With r2SCAN+rVV10, we obtain for antipolar orthorhombic (Pbca) HfO2 with Al on 6.25% of the cation sites and H on 3.12% of the anion sites (stress-free, one quasi-random Hf30Al2O62H2 cell) (remark: not checked against measurements) an energy relative to the polar o-phase (Pca2_1) of -0.9 meV per formula unit. With r²SCAN, we obtain for an In atom (bonded to 5 O; 3.28 Å from the defect) at interstitial H (charge +1; as a hydroxyl; nearest metals Zn at 2.3 Å, Zn at 2.3 Å, Zn at 2.6 Å, Zn at 2.9 Å and In at 3.0 Å) in amorphous oxide of In and Zn in the atomic ratio 1:1 (remark: not checked against measurements; a learned potential made the glass; without the cell's charged background, about 0.2 eV higher per unit of positive charge; with the core hole its sign may differ) a ΔE_B(In 1s, initial state) with respect to the pristine-film In average of -0.01 eV and a defect-induced initial-state shift in the In 1s binding energy of the same atom of 0.01 eV.